DFT results

compound, symmetry, system, theory, remark, result
Cu7AgO4, #166, uniaxially strained by -1.5% along [1-100], DFT (PBE), -, mean transverse strain ε_trans 0.728 %
gallium(II) sulfide, -, "two-dimensional crystal, in-plane strain: +2.4%, biaxial", PET-OMat-S (machine-learned potential), without LO-TO splitting, ω_max(Γ) 328 1/cm
BiMnS2Cl, #12, +3% isotropic strain within the (001) plane, PBE+U, -, total magnetic moment per atom 1.00 μ_B/atom
Ni8CoFe2Mn, #12, uniaxially strained by +2% along [100], DFT (PBEsol), -, density of states N(E) averaged over approximately E_F ± 0.4 eV 0.871 states/eV per atom; spin polarisation of the electronic states near the Fermi level -42.25 %; maximum atom-resolved spin moment 3.103 Bohr magnetons